Simulation summary

crystal	case	method	remark	q_Bader of the reacting Ta atom at the transition state [e]	q_Bader of the reacting O atom at the transition state [e]	q_Bader of the reacting Hf atom at the transition state [e]	q_Bader of the reacting I atom at the transition state [e]
amorphous Ta₂O₅ with 4.7 OH/nm²	reaction HfI4 → HfI3* + I*, 1.27 nm² cell	r2SCAN+rVV10	one patch of a glass that a learned potential made; the saddle covers only part of the step; the slab has a lower form	3.01	-1.22	2.35	-0.61